crystal & space group & case & theory & remark & result \\
\hline
FeAg$_{3}$ & Pm$\bar{3}$m & - & EAM (force field) & not the ground state & V/N 16 Å³ per atom \\
strontium tungstate & C2/c & neutral V$_{W}$ center, 24-atom simulation cell & r²SCAN & - & mean outward NN displacement Δr around the defect -0.494 angstrom; maximum host-atom displacement 0.553 angstrom \\
Al$_{2}$PAs & R$\bar{3}$m & (11$\bar{2}$0)-oriented surface, t$_{film}$ = 5.5 Å & MACE-MPA-0 (machine-learned potential) & - & E$_{surf}$ 0.8 J/m2 \\
HfPtS$_{4}$ & P2/m & freestanding sheet, 1-layer & GGA-PBEsol & doubtful: the cells may differ in a second way, such as a distortion that only some of them made, so their differences needn't come from the stated change & VBM depth below vacuum 6.0 eV \\